Computed values

* Si dangling bond (backed by three Si) near the interface of SiO2 on Si(001) under 1.5% biaxial compression, at a depth of 0.9 Å in the Si from interface 2: HISS (remark: one site in one model; the same calculation in HSE06 failed its lab check) transition level above valence band of Si (0/-1) 1.14 eV
* Si dangling bond (backed by three Si) near the interface of HfO2/SiO2 on Si(001) (model 2), 0.8 Å deep in Si, interface 1, top SiO2/Si(001) interface: DFT-r2SCAN (remark: one site in one model; one charge is only metastable; the same calculation in HSE06 failed its lab check) transition level above valence band of Si (+1/0) -0.07 eV